Computed values

[SevenNet-l3i5 (machine-learned potential)] Zn2Ga2N2SO [Pm]: bulk modulus = 118 GPa
[HSE03] Se [Pm-3m, no. 221]: bulk modulus = 80 GPa; vs experimental value: Se (hexagonal, P3121): bulk modulus 9.1 GPa (298 K)